{"formula": "NbRu2RhAl2", "sg": "P4mm, no. 99", "xc": "DFT (PBEsol)", "formation energy per atom [eV atom⁻¹]": -0.65}
{"formula": "wurtzite-stannite Cu2CdSiS4", "xc": "DFT (PBEsol)", "formation energy per atom [eV atom⁻¹]": -0.55}
{"formula": "ordered Sr0.7Ca0.3", "sg": "C2/m, no. 12", "xc": "DFT (PBEsol)", "formation energy per atom [eV atom⁻¹]": 0.01}
{"formula": "ZrSnS4", "sg": "Pmc2_1, no. 26", "xc": "DFT-LDA", "remark": "doubtful: it includes the strain energy of another functional's geometry", "formation energy per atom [eV atom⁻¹]": -1.01}
{"formula": "SrAuZn3", "sg": "I4mm, no. 107", "xc": "r²SCAN+SOC", "formation energy per atom [eV atom⁻¹]": -0.41}
{"formula": "In6Ga2TeSe7", "sg": "Cm", "xc": "DFT-LDA", "remark": "doubtful: it includes the strain energy of another functional's geometry", "formation energy per atom [eV atom⁻¹]": -0.44}
{"formula": "Nb5Al3", "sg": "I4/mcm, no. 140", "xc": "r²SCAN+D3(BJ)-ATM", "formation energy per atom [eV atom⁻¹]": -0.31}
{"formula": "Ti5TaIn4", "sg": "P4/mmm, no. 123", "xc": "hybrid DFT (HSE06)", "remark": "doubtful: it includes the strain energy of another functional's geometry", "formation energy per atom [eV atom⁻¹]": -0.17}
{"formula": "ordered Sn0.25Ge0.5Si0.25Te0.5S1.5", "sg": "P1, no. 1", "xc": "MACE-MPA-0+D3(BJ) (machine-learned potential)", "formation energy per atom [eV atom⁻¹]": -0.36}
{"formula": "Cd2Hg4S3Se3", "sg": "Cm, no. 8", "xc": "PET-MAD-S 1.6 (machine-learned potential)", "formation energy per atom [eV atom⁻¹]": -0.42}
{"formula": "Rb2InBiBr5Cl", "sg": "P1, no. 1", "xc": "DFT (r2SCAN)", "formation energy per atom [eV atom⁻¹]": -1.45}
{"formula": "Y2Ge3", "sg": "Immm", "xc": "hybrid DFT (HSE06)", "remark": "doubtful: it includes the strain energy of another functional's geometry", "formation energy per atom [eV atom⁻¹]": -0.82}